Formula; System; Method; Distance from the Co atom to its nearest neighbour, N (charge +2) [Å]; Displacement of the Co atom from the lattice site (charge +2) [Å]; Distance from the Co atom to its nearest neighbour, N (charge +1) [Å]; Displacement of the Co atom from the lattice site (charge +1) [Å]; Distance from the Co atom to its nearest neighbour, N (charge 0) [Å]; Displacement of the Co atom from the lattice site (charge 0) [Å]
c-boron nitride; Co_B center; HSE06; 1.71; 0.02; 1.74; 0.06; 1.76; 0.02